First-principles data

Compound; System; Method; Remark; BDE(0 K) [eV]
gas-phase dissociation MnCp(CO)2(CNMe) → MnCp(CO)2 + CNMe; CNMe: methyl isocyanide; r²SCAN-D4//ωB97X-D3(BJ); "not checked against measurements; the double hybrid and the other functionals disagree; a ground state's spin is unsure"; 2.34